When trigonal ScRbGeCl₆(112̄0) surface (P312) (d_slab = 6.7 Å) is calculated with r2SCAN, the surface energy is 0.10 J/m2.
When trigonal SnLiRbCl₆(112̄0) surface (P312) (d_slab = 9.7 Å) is calculated with HSE12 (remark: doubtful: it includes the strain energy of another functional's geometry), the surface energy is 0.21 J/m2.
When the (110) surface of Sc5Pd4Al (P4/mmm) (9.3 Å film) is calculated with HSE06 (remark: doubtful: it includes the strain energy of another functional's geometry), the surface energy is 1.27 J/m2.
When cubic Ni₄PdS₈(001) surface (F4̄3m) (d_slab = 9.4 Å) is calculated with WC (remark: doubtful: it includes the strain energy of another functional's geometry), the surface energy is 0.49 J/m2.
We ran r2SCAN+D3(BJ)-ATM on tetragonal AlIr₂Ta₂Sb(110) surface (I4̄2d) (d_slab = 10.7 Å) and found that its surface energy is 2.59 J/m2.
We ran r2SCAN+SOC on the (101) surface of CuAl2Se4 (I-42m) (4.8 Å film) (remark: doubtful: it includes the strain energy of another functional's geometry) and found that its surface energy is 0.51 J/m2.
When tetragonal AgAu₄Pd₄(100) surface (I4/mmm) (d_slab = 12.7 Å) is calculated with PET-MAD-S 1.6 (machine-learned potential), the surface energy is 1.44 J/m2.
When orthorhombic AlCo₂(100) surface (Cmmm) (d_slab = 8.0 Å) is calculated with PBEsol, the surface energy is 2.38 J/m2.